DFT results

Zn on Si's site in diamond cubic Si (Fd-3m) (charge 0, spin 1, about C3v symmetry, nucleus: Si with 1 Zn at 2.34 Å and 3 Si at 2.34 Å, 2.34 Å from the atom with the most spin) was studied in r²SCAN on HSE06 geometries (remark: the ground state is unsure; sensitive to the k-mesh; rough, as it's sensitive to the k-mesh; the isotropic part lacks core polarization), where its ²⁹Si isotropic hf coupling (A$_{xx}$ + A$_{yy}$ + A$_{zz}$)/3 equals 6.71 MHz and its anisotropic ²⁹Si hyperfine constant b (A∥ = a + 2b) equals 0.77 MHz.